{"formula": "ZrIrBe", "sg": "Pmma, orthorhombic", "xc": "r2SCAN", "magnetic moment [μB/atom]": 0.00}